Calculated properties

Q: What does r²SCAN+rVV10 give for TlSe-type TlInS$_{2}$ (space group I4/mcm, no. 140)?
A: The theoretical density is 6.29 g/cm3 and the cohesive energy of the solid is 3.47 eV atom⁻¹.